DFT results

Zr3C2(0001) surface (No. 164); r²SCAN+rVV10; electron work function: 3.70 eV
Sc3C2 (No. 12); r2SCAN; K_0: 105 GPa
BeSi4O9 (No. 5); r2SCAN; density: 2.64 g/cm^3; energy above the convex hull of competing phases: 17 meV per atom; E_coh: 6.41 eV/atom
S3O9 (R3m), (11-20) surface; r2SCAN; E_vac − E_VBM: 9.52 eV
Lu2Ge2O7 (No. 12); HSE06; calculated energy band gap: 5.74 eV
Bi3O2SeSI (No. 104); r²SCAN+rVV10; formation energy per atom: -0.87 eV/atom
Li2TiSnO10As2 (No. 11); r²SCAN+rVV10; formation energy per atom: -2.08 eV/atom
Sn4Hg4Li11SbTe20 (No. 82); r²SCAN+rVV10; K_0: 27 GPa
NaLi2Sb (Fm-3m); r2SCAN; net magnetic moment μ: 0.00 μ_B/atom
ScZn3N3 (No. 194); r2SCAN; average volume per atom: 11.4 Å3/atom
TaTlF6 (No. 148); r2SCAN; net magnetic moment μ: 0.00 μ_B/atom
Si4B6O17 (No. 5); r²SCAN+rVV10; net magnetic moment μ: 0.00 μ_B/atom
alpha-GaLiO2(10-14) surface; r²SCAN+rVV10; surface energy: 1.08 J/m^2
NbTiGdO6 (No. 33); r2SCAN; minimum anti-site pair energy: 0.23 eV
V13S27 (No. 4); r²SCAN+rVV10; average volume per atom: 18.7 Å3/atom
Co3Th3Sb4 (No. 220); r²SCAN+rVV10; formation energy per atom: -0.72 eV/atom
Pb3O4 (No. 14); r2SCAN; modulus of elasticity in shear: 16 GPa; tensile modulus: 39 GPa
SnLa2O2 (No. 139); r²SCAN+rVV10; density: 6.03 g/cm^3; energy above the convex hull of competing phases: 5 meV per atom; E_coh: 6.30 eV/atom; DOS at E_F: 0.32 per eV per atom
SiNH (No. 160); r²SCAN+rVV10; K_0: 66 GPa
W12Te2Se11S11 (No. 157); r²SCAN+D4; modulus of elasticity in shear: 36 GPa; tensile modulus: 88 GPa
CuLaSrSe3 (No. 62); r2SCAN; formation energy per atom: -1.83 eV/atom
V7ZnO17 (No. 12); r²SCAN+U; average volume per atom: 14.5 Å3/atom
Mg3SeS2 (No. 63); HSE06; calculated energy band gap: 4.07 eV
Al2GaN3 (No. 36); HSE06; net magnetic moment μ: 0.00 μ_B/atom
Bi2Ca9Te6 (No. 14), point defect V_{Te}^×; r²SCAN+rVV10; change in total supercell magnetisation on introducing a vacancy: 0.00 μB
PbTlHf4B6 (No. 156); r2SCAN; average volume per atom: 13.6 Å3/atom
Ti2HfAgSe6(2-1-12) surface (No. 162); r2SCAN; surface energy: 0.33 J/m^2
orthorhombic LaYO3 (Pnma); HSE06; calculated smallest direct band-gap energy E_g,dir: 6.36 eV; calculated band gap including spin-orbit coupling: 6.34 eV; density: 6.04 g/cm^3; energy above the convex hull of competing phases: 31 meV per atom
Al2Te3 (No. 169); r²SCAN+rVV10; formation energy per atom: -0.52 eV/atom [expt.: Al2Te3 (phase not stated): formation enthalpy = -319 kJ/mol]
Cs2B4C5N3 (R-3m), (0001) surface; r²SCAN+rVV10; surface energy: 0.12 J/m^2
Fe2Ti3Mg2 (No. 139); r2SCAN (remark: the magnetic order is undecided); maximum on-site magnetic moment: 1.71 μB; magnetisation μ_0M: 0.08 T; unsigned degree of spin polarisation at E_F: 1 %
Al6Ga11Cu34 (No. 160); PBEsol; K_0: 142 GPa